First-principles data

formula, symmetry, system, functional, lattice constant a [Å], lattice constant c [Å], mean distance from the doped site to its 14 nearest neighbours [Å], change in volume per atom [%]
V3W2Al, P4/mmm, "Si substituting for Al, 1 in 4", DFT (r2SCAN), 3.127, 8.752, 2.796, -1.018